Computed values

At the r2SCAN meta-GGA level, orthorhombic Ce<sub>2</sub>ZrS<sub>5</sub> (Pnma) shows an atomic volume of 22 Å³/atom.